Calculated properties

crystal	case	method	remark	result
amorphous SiO₂ with 4.1×10¹⁴ OH/cm²	reaction O-H* + Ru(dmbd)(CO)3 → O-Ru(CO)3(dmbd·H)* (Ru(dmbd)(CO)3 = tricarbonyl(2,3-dimethylbutadiene)ruthenium) at a full inhibitor layer of butylphosphonic acid (bound by BuPO3H2 + OH* → PC4H10O3* + H2O; 3.4 per nm²), simulation cell cross-section 1.45 nm²	HSE06-D3(BJ)//r2SCAN+rVV10	not checked against measurements; from a constrained structure, not a true saddle; one patch of a glass that a learned potential made; the slab has a lower form	transition-state energy (relative to the separated reactants) 4.81 eV; activation barrier (from the adsorbed state) 5.57 eV
bare (110) face of tungsten	reaction Mo(NtBu)2(NMe2)2 → Mo(NtBu)(NMe2)2* + NtBu* (Mo(NtBu)2(NMe2)2 = bis(tert-butylimido)bis(dimethylamido)molybdenum) at a full inhibitor layer of butylphosphonic acid (bound by BuPO3H2 → PC4H10O3* + ½ H2; 5.4 per nm²), less one molecule per cell,, simulation cell cross-section 1.48 nm²	rev-vdW-DF2//r2SCAN+rVV10	not checked against measurements; a surface atom is drawn up, over an unknown barrier; the reference layer relaxed to a lower form; the top may be a constrained point on the way into the layer	transition-state energy (relative to the separated reactants) 9.05 eV; shift of the transition-state energy by the inhibitor (inhibited less uninhibited surface, each at its best site) 13.51 eV